| Compound | System | Theory | Average Gd–O bond length [Å] | Average Gd–N bond length [Å] | Minimum intermolecular O–H distance [Å] | Minimum intermolecular C–H distance [Å] | Shortest intermolecular carbon–carbon contact distance [Å] |
|---|---|---|---|---|---|---|---|
| solid Gd(C11H20NO2)3 (C11H20NO2 has SMILES COCCN=C(C)C=C([O-])C(C)(C)C) | molecular crystal, space group P21/c, 4 formula units per primitive cell | rev-vdW-DF2 | 2.423 | 2.523 | 2.29 | 2.70 | 3.30 |